Simulation summary

[r2SCAN+rVV10] 1T-titanium(IV) selenide, 2D sheet, 3-layer: DOS within ~0.2 eV of EF = 0.199 states/eV per atom
[PBEsol] Au2CdInSn (P-6m2): lattice constant a = 4.393 Å, lattice parameter c = 13.36 Å
[PBEsol] orthorhombic Ti2SiGe (Pmmm), neutral point defect Va_Ge, vs. pure elements, 32 atoms/cell: formation energy E_f = 2.30 eV
[PBEsol] Sc2AlN3 (Immm), (001) surface, 18.3 Å film: valence band maximum below the vacuum level = 3.39 eV
[PBEsol] Na4SSe (P4/mmm), (101) surface, 15.3 Å film: valence band maximum below the vacuum level = 4.01 eV
[LDA] cubic AuCdSb (F-43m): DOS within ~0.4 eV of EF = 0.296 states/eV per atom
[LDA] trigonal PtSeTe (P3m1), neutral point defect Va_Te, 27-atom simulation cell (remark: doubtful): DOS within ~0.4 eV of EF = 0.415 states/eV per atom
[PBEsol] α-HAlO2, (010) slab, thickness t = 7.1 Å: valence band maximum below the vacuum level = 6.54 eV
[PBEsol] monoclinic hafnium titanate (P2/c), (001) slab, thickness t = 5.0 Å: electron affinity = 3.17 eV
[PBEsol] tetragonal niobium(III) nitride (I4_1md), (110) slab, thickness t = 4.1 Å: work function φ = 2.93 eV [expt.: NbN (phase not stated): work function 3.92 eV]
[PBEsol] wurtzite zinc monoxide (P6_3mc), (10-10) slab, thickness t = 8.5 Å: theoretical lowest direct band-gap energy E_dir = 1.200 eV [expt.: bulk ZnO (adamantine, P63mc): band gap 3.3 eV (300 K)]
[PBE+D3(BJ)] SrAg2AlSb (I4mm) (remark: doubtful: it includes the strain energy of another functional's geometry): enthalpy of formation = -0.38 eV atom⁻¹